Calculated properties

When a wurtzite-phase Al0.67Sc0.33N(0001) layer between two molybdenum (110) contacts held at the same potential (8 cation planes thick, ordered alloy with zigzag chains of the rarer cation, bcc Mo strained to fit the film, abrupt single-domain model, with 1/3 N removed for each outermost cation at its top interface, polarized toward the top interface) is calculated with RPBE on r²SCAN+rVV10 geometries (remark: not checked against measurements; includes any change in the interface's reconstruction), the energy change from the stoichiometric interface (relative to N2 at 0 K, uncorrected) is 2.22 eV per N removed.

We ran PBEsol on r²SCAN+rVV10 geometries on (0001)-oriented wurtzite-type AlN between Ru(0001) electrodes at zero bias (8 cation planes thick, hcp Ru strained to fit the film, abrupt single-domain model, with 1/3 N removed for each outermost cation at its top interface, polarized toward the top interface) (remark: not checked against measurements; includes any change in the interface's reconstruction) and found that its energy change from the stoichiometric interface (relative to N2 at 0 K, uncorrected) is 3.11 eV per N removed.